Computed values

| compound | system | theory | remark | result |
|---|---|---|---|---|
| aqueous equilibrium [MoO3(OH)]⁻ + C6H6O2 ⇌ [MoO2(C6H4O2)(OH)(H2O)]⁻ | ligand, in any protonation state: catecholate | ωB97M-V/SMD//B3LYP-D4 with no outer waters | not checked against measurements, and ωB97M-V/SMD's mean absolute error on binding constants is 8.1 log units | log10 of the equilibrium constant at 25 °C -0.4; standard Gibbs energy of reaction at 25 °C 2.3 kJ/mol |
| gaseous GeHI | name: iodogermylene | ωB97M-V//ωB97X-D3(BJ) | - | I 5p share of the orbital emptied by vertical ionization 58 %; Ge 4p share of the orbital emptied by vertical ionization 19 %; H 1s share of the orbital emptied by vertical ionization 11 %; Ge 4s share of the orbital emptied by vertical ionization 10 %; root-mean-square radius of the orbital emptied by vertical ionization 2.1 Å |
| gas-phase reaction Pt(acac)2 → Pt(CH3C(O)CHCO)(acac) + CH3 | acac: acetylacetonate | a collision-limit estimate on PBE0-D3(BJ) with Lindemann falloff | not checked against measurements | log10 of an upper bound on the rate constant in s⁻¹ (300 °C, in 100 Pa of N2) -9.3 |
| the gas-phase reaction RhCp(CO)(thf) → RhCp(thf) + CO | thf: tetrahydrofuran | a collision-limit estimate on r2SCAN-D4//PBE0-D3(BJ) | not checked against measurements | log10 of an upper bound on the high-pressure rate constant in s⁻¹ (200 °C) -8.0; log10 of an upper bound on the high-pressure rate constant in s⁻¹ (300 °C) -3.3; log10 of an upper bound on the high-pressure rate constant in s⁻¹ (400 °C) -0.1 |
| amorphous In-Zn mixed oxide with a molar In-to-Zn ratio of 1:1 | Zn atom (bonded to 4 O; 2.88 Å from the defect) at interstitial H (charge -1; as a hydroxyl; nearest metals Zn at 2.4 Å, Zn at 2.6 Å, Zn at 2.7 Å, Zn at 2.7 Å and Zn at 2.9 Å) | r²SCAN | such values missed their lab check; a learned potential made the glass; it may ionize in a larger cell; metals trap two of the electrons, and in HSE06 such forms are almost never as stable as charge +1; includes a lasting rearrangement of the glass | quadrupole coupling C_Q of ⁶⁷Zn -16.0 MHz; field-gradient asymmetry η 0.76 |
| pair of neutral Li and Os atoms in vacuum | energies in the center-of-mass system, collision at zero impact parameter, lowest state found | scalar-relativistic Hartree-Fock | not checked against measurements | distance of closest approach (at 300 eV) 0.537 Å; distance of closest approach (at 1000 eV) 0.3521 Å; distance of closest approach (at 3000 eV) 0.2206 Å |
| SiClCH3(a) → SiCH3(a) + Cl(a) on the Si-terminated (110) face of Mo3Si | - | rev-vdW-DF2 | this method missed its lab check | activation barrier from the adsorbed reactant 0.31 eV |
| oxygen-vacancy–fluorine complex near the interface of an amorphous HfO$_{2}$ film on amorphous In$_{3}$GaZn$_{2}$O$_{8}$ | distance from interface 2 into the amorphous HfO$_{2}$: 0.0 Å | r²SCAN | one site in one model; shallow levels aren't counted | stable charge across the gap of amorphous In3GaZn2O8 1 e |